Simulation summary

[rev-vdW-DF2//r²SCAN+rVV10] methylated amorphous SiO2 (a model of SiOCH), with 2.8 Si-CH3 and 1.4 OH per nm², reaction O-H* + Ru(EtCp)2 → O-Ru(EtCp)* + EtCpH (Ru(EtCp)2 = bis(ethylcyclopentadienyl)ruthenium) at a full inhibitor layer of hexamethyldisilazane (bound by SiMe3(NHSiMe3) + H* → SiC3H9* + SiC3H11N; 0.7 per nm²), 1.45 nm² cell (remark: not checked against measurements; one patch of a glass that a learned potential made; the slab may have a lower form): transition-state energy referenced to the reactants at infinite separation = 1.81 eV, activation barrier from the adsorbed state = 2.46 eV, ΔE‡ shift of the TS level by the inhibitor (inhibited − uninhibited, best site on each) = 0.61 eV, ΔE, separated reactants → adsorbed products = 0.98 eV, overall reaction energy, separated reactants to separated products = 2.55 eV